## WPd3 (Pm-3m)
DFT-PBEsol results
ρ$_{calc}$: 14.24 g/cc
average nearest-neighbor distance ⟨d$_{NN}$⟩: 2.747 Å
a: 3.886 Å
mean bond length between the W site and its 12 nearest neighbours: 2.747 Å

## hexagonal SiO$_2$ (P6$_3$22), uniaxial strain ε = -2.4% along [11$\bar{2}$0]
DFT-HSE06 results
ρ$_{calc}$: 2.139 g/cc
average nearest-neighbor distance ⟨d$_{NN}$⟩: 1.604 Å
smallest first-neighbour distance of oxygen: 1.601 Å
longest center-to-vertex distance in the O coordination polyhedron: 1.611 Å
observed: unstrained SiO2 (amorphous, fused quartz fiber): density = 2.2 g/cm³

## tetragonal Ru-Ni compound Ru$_4$Ni$_5$ (I4/m)
DFT-PBEsol results
ρ$_{calc}$: 10.74 g/cc
average nearest-neighbor distance ⟨d$_{NN}$⟩: 2.468 Å
a: 9.078 Å
unit-cell edge length c: 2.619 Å
mean bond length between the Ru site and its 13 nearest neighbours: 2.642 Å

## tetragonal calcium iron rhodium phosphide CaFeRhP$_2$ (I$\bar{4}$m2)
DFT-PBEsol results
ρ$_{calc}$: 5.933 g/cc
average nearest-neighbor distance ⟨d$_{NN}$⟩: 2.429 Å
a: 3.885 Å
unit-cell edge length c: 9.670 Å
mean bond length between the Fe site and its 4 nearest neighbours: 2.285 Å

## monoclinic rhenium platinum sulfide RePt$_3$S$_8$ (C2/m)
r2SCAN+rVV10 results
ρ$_{calc}$: 7.680 g/cc
average nearest-neighbor distance ⟨d$_{NN}$⟩: 2.385 Å
a: 21.49 Å
length of lattice vector b: 3.457 Å
unit-cell edge length c: 6.212 Å
conventional unit cell angle β: 105.6 deg

## monoclinic Bi$_2$AlSbTe$_6$ (Pm)
r2SCAN+rVV10 results
ρ$_{calc}$: 6.793 g/cc
average nearest-neighbor distance ⟨d$_{NN}$⟩: 2.932 Å
a: 7.391 Å
length of lattice vector b: 4.243 Å
unit-cell edge length c: 10.68 Å
conventional unit cell angle β: 103.4 deg

## monoclinic titanium vanadium platinum selenide TiVPt$_2$Se$_8$ (P2/m)
r2SCAN+rVV10 results
ρ$_{calc}$: 7.186 g/cc
average nearest-neighbor distance ⟨d$_{NN}$⟩: 2.523 Å
a: 6.210 Å
length of lattice vector b: 3.607 Å
unit-cell edge length c: 11.56 Å
conventional unit cell angle β: 90.96 deg

## tetragonal PdF$_2$
DFT-PBEsol results
ρ$_{calc}$: 5.913 g/cc
average nearest-neighbor distance ⟨d$_{NN}$⟩: 2.098 Å
a: 4.842 Å
unit-cell edge length c: 3.460 Å
mean bond length between the Pd site and its 6 nearest neighbours: 2.152 Å
observed: density = 5.76 g/cm³ (tetragonal, 298 K), a = 4.931, c = 3.367 Å (rutile)